hexagonal zirconium diboride (P6/mmm), interstitial Ni diffusion; r2SCAN meta-GGA (remark: not checked against measurements); migration barrier (within the (001) plane): 1.76 eV; migration barrier (in all three dimensions): 2.01 eV; energy of the true interstitial above the lowest form, where it takes a host atom's site: 1.37 eV; migration barrier as a true interstitial, never resting on a host atom's site: 0.39 eV
anatase TiO2 (I41/amd), C migration by the interstitial mechanism, path: the lowest for long-range travel, charge +4; HSE06 hybrid DFT (remark: not checked against measurements); migration barrier: 1.24 eV; migration volume (positive if pressure raises the barrier): 1.6 Å³; slope of the migration barrier with tensile biaxial strain in the (001) plane: -55 meV/%; slope of the migration barrier with tensile strain under uniaxial stress along [100] (minimum over orientations): -33 meV/%; slope of the migration barrier with tensile strain under uniaxial stress along [100] (maximum over orientations): -10 meV/%
the Si vacancy on Si-terminated MnP-type NiSi(101), top atoms shifted to the lowest form found in the cut's own cell; DFT (PBEsol) (remark: the same calculation in r2SCAN missed its lab check on pure metals' adatoms; a lower path may exist; this form of the face wouldn't be stable in equilibrium); migration barrier (across [010]): 1.82 eV; activation energy of diffusion, formation plus migration (across [010], stoichiometric crystal at 300 °C): 2.51 eV
monoclinic HfO2 (P21/c), Be migration by the interstitial mechanism, path: the lowest for long-range travel along one line, charge +2; r2SCAN meta-GGA (remark: not checked against measurements); migration barrier: 0.60 eV
diffusion of the Si self-interstitial along the coincidence interface of B20 CoSi(001) with Ti-terminated TiN(111), lattices matched 6:15 by surface cells, in-plane rotation 0°, TiN lattice strained to fit by 1.5% and -2.4%; r2SCAN meta-GGA (remark: this method missed its lab check; an idealized interface; the host has moments that may be an artifact; not relaxed in its magnetic state; the interface was relaxed in a higher electronic state); migration barrier (along [100]): 1.95 eV; migration barrier (along [010]): 1.95 eV
wurtzite AlN (P63mc), Sn migration by the interstitial mechanism, path: the lowest for long-range travel within one plane, charge 0; r2SCAN meta-GGA (remark: depends on the cell's size; not checked against measurements); migration barrier: 1.35 eV
zinc oxide, interstitial Co diffusion, path: the lowest for long-range travel within one plane, charge +2; DD-r2SCAN (remark: not checked against measurements); migration barrier: 0.88 eV
wurtzite beryllium oxide, interstitial C diffusion, path: the lowest for long-range travel, charge -2; DFT (PBEsol) (remark: not checked against measurements); migration barrier: 1.51 eV
Mo adatom on Mo/Si-terminated A15 Mo3Si(100), without reconstruction, thermodynamically most stable termination; RPBE (remark: the same calculation in r2SCAN missed its lab check on pure metals' adatoms); migration barrier (along the faster of two perpendicular surface axes): 1.53 eV; activation energy of diffusion, formation plus migration (along the faster of two perpendicular surface axes, stoichiometric crystal at 300 °C): 2.80 eV; migration barrier (along the slower of two perpendicular surface axes): 1.61 eV; activation energy of diffusion, formation plus migration (along the slower of two perpendicular surface axes, stoichiometric crystal at 300 °C): 2.89 eV
trigonal Pt₂Al₃ (P-3m1), Al_Pt-V_Pt pair; DFT (PBEsol) (remark: the same calculation in r2SCAN missed its lab check on diffusion in compounds; a lower path may exist); migration barrier (in the basal plane): 2.28 eV; activation energy of diffusion, formation plus migration (in the basal plane, stoichiometric crystal at 300 °C): 5.30 eV; migration barrier counted from the lowest metastable state on its path (in the basal plane): 2.20 eV; migration barrier (along c): 3.28 eV; activation energy of diffusion, formation plus migration (along c, stoichiometric crystal at 300 °C): 6.31 eV; migration barrier counted from the lowest metastable state on its path (along c): 3.20 eV
diffusion of the interstitial H along the (114)[1-10] symmetric tilt grain boundary in C11b WSi2; r2SCAN meta-GGA (remark: not checked against measurements); migration barrier (along [1-10]): 0.66 eV; migration barrier (along [22-1]): 1.09 eV; migration barrier in the easiest direction minus the bulk's: 0.35 eV; migration barrier in the easiest direction minus the bulk's, plus the segregation energy: -0.68 eV
hexagonal pentatitanium trisilicide (P6₃/mcm), interstitial Pt diffusion; RPBE on r2SCAN geometries (remark: not checked against measurements); migration barrier (along [001]): 0.41 eV; migration barrier (in all three dimensions): 2.69 eV; solution energy at the highest saddle (against bulk Pt): 0.64 eV
CoSi2 (Fm-3m), Mg migration by the vacancy mechanism, on Si's site, paired with a vacancy of Si; RPBE on r2SCAN geometries (remark: not checked against measurements; an upper bound; activation energies built on it missed their lab check); migration barrier (in all three dimensions): 1.66 eV; top of the highest hop in which the guest moves (above the lowest guest-vacancy pair): 0.45 eV
diffusion of the Si self-interstitial along the coincidence interface of tetragonal MoSi2(110) with Ru(0001), matched at 7:19 surface cells, rotated by 4.2°, Ru strained by 1.6% and 1.3%; r2SCAN meta-GGA (remark: this method missed its lab check; an idealized interface; metastable, as the host can rebuild around the defect; the defect probably lies lower away from the interface); migration barrier (along [-111]): 1.20 eV; migration barrier (in the plane, perpendicular to [-111]): 1.20 eV; migration barrier in the easiest direction minus the bulk's: 0.78 eV; migration barrier in the easiest direction minus the bulk's, plus the segregation energy: -2.86 eV
cubic Al₂Ca (Fd-3m), Al–Ca vacancy pair; DFT (PBEsol) (remark: the same calculation in r2SCAN missed its lab check on diffusion in compounds); migration barrier: 0.75 eV; activation energy of diffusion, formation plus migration (stoichiometric crystal at 300 °C): 3.53 eV
hexagonal hafnium diboride (P6/mmm), vacancy-mediated migration of Cu, substitutional on the Hf site, paired with V_Hf; optB86b-vdW on r2SCAN geometries (remark: not checked against measurements; an upper bound; activation energies built on it missed their lab check); migration barrier (within the (001) plane): 4.45 eV; upper bound on the migration barrier (in all three dimensions): 8.61 eV; top of the highest hop in which the guest moves (above the lowest guest-vacancy pair): 0.16 eV